First-principles data

gallium nitride (space group P63mc), nitrogen recoil atom, WZ, PKA coordinated by 4 Ga, 192 atoms, 0 K, [-0.79 -0.21 1 -0.34] recoil, 40° to a PKA→bonded neighbor vector, impact parameter b = 1.2 Å for Ga 1.5 Å downrange by r2SCAN molecular dynamics (remark: not checked against measurements; a lower window of damage may have been missed) -> displacement threshold Td for residual damage of any type 41.0 eV, threshold displacement energy for Frenkel pair formation (not necessarily involving the struck atom) 41.0 eV
BN, recoiling N atom, hexagonal BN structure, bonded to 3 B, 192-atom cell at 0 K, at r2SCAN+rVV10's lattice, kicked along [-0.1 -0.52 0.62 1], 77° from pointing at a bonded neighbour, on a line that passes 1.2 Å from the B atom 3.0 Å ahead by r2SCAN molecular dynamics (remark: not checked against measurements) -> displacement threshold Td for residual damage of any type 23.7 eV, threshold displacement energy for Frenkel pair formation (not necessarily involving the struck atom) 23.7 eV
InGaAs2, arsenic recoil atom, CuAu-type ordered zinc blende, 2 Ga + 2 In nearest neighbours, 144-atom supercell, 0 K, PKA along [-1 0.25 0.08], 41° from the nearest bond, impact parameter 1.6 Å to the Ga atom 1.9 Å ahead along the path by r2SCAN molecular dynamics (remark: not checked against measurements) -> displacement threshold Td for residual damage of any type 16.4 eV, threshold displacement energy for Frenkel pair formation (not necessarily involving the struck atom) 16.4 eV